Calculated properties

compound, symmetry, functional, computed band gap [eV]
Pb2CoMn3V2, R3m, SG4, 0.00